{"formula": "HfZrN2", "sg": "No. 123", "xc": "PET-OMat-S (machine-learned potential)", "cell volume per atom [Å³ per atom]": 12}
{"formula": "La2Sn2O7", "sg": "No. 227", "case": "ε_biax = -4.5% in the (001) plane", "xc": "PBEsol", "calculated VBM–CBM gap [eV]": 2.9, "experimental value": "unstrained La2Sn2O7 (pyrochlore, Fd-3m): band gap 4.5 eV"}
{"formula": "RbGaCuAs2", "sg": "No. 115", "case": "8 GPa", "xc": "LDA", "remark": "doubtful", "N(E) within ~0.2 eV of EF [states/eV per atom]": 0.194}
{"formula": "Ga2AlSb3", "sg": "No. 12", "case": "ε_biax = +2% in the (001) plane", "xc": "r2SCAN", "calculated VBM–CBM gap [eV]": 0.0}